crystal  space group  functional  result
wolframite-type ScTaO4  P2/c  PET-OMAD-S (machine-learned potential)  G_Hill 71.18 GPa; Hill-averaged Young's modulus 188.1 GPa; Poisson's ratio from the Hill-averaged bulk and shear moduli 0.321; polycrystalline longitudinal sound velocity 6.240 km s⁻¹; v_t (polycrystal) 3.201 km s⁻¹; θ_D from the mean sound velocity 472.2 K
ordered CuIn0.75Ga0.25O2  P-3m1  PBEsol  G_Hill 39.00 GPa; Hill-averaged Young's modulus 107.0 GPa; C11 177.5 GPa; C12 83.94 GPa; C13 111.1 GPa
PtS2Cl2  C2/m  vdW-DF3-opt2  G_Hill 23.11 GPa; Hill-averaged Young's modulus 58.09 GPa; Poisson's ratio from the Hill-averaged bulk and shear moduli 0.257
CsRbHOBr  Cm  r²SCAN  G_Hill 4.61 GPa; Hill-averaged Young's modulus 12.47 GPa; Poisson's ratio from the Hill-averaged bulk and shear moduli 0.351; polycrystalline longitudinal sound velocity 2.368 km s⁻¹; v_t (polycrystal) 1.135 km s⁻¹; θ_D from the mean sound velocity 123.3 K